{"formula": "BaSrZn2O4", "sg": "Pmn21", "xc": "HSE06", "remark": "doubtful: it includes the strain energy of another functional's geometry", "SrZnO2–BaZnO2 mixing energy (Pnma endmembers as reference) [meV per atom]": 12.28}
{"formula": "monoclinic BaSr3Zn4O8", "sg": "Pm", "xc": "HSE06", "remark": "doubtful: it includes the strain energy of another functional's geometry", "SrZnO2–BaZnO2 mixing energy (Pnma endmembers as reference) [meV per atom]": 8.912}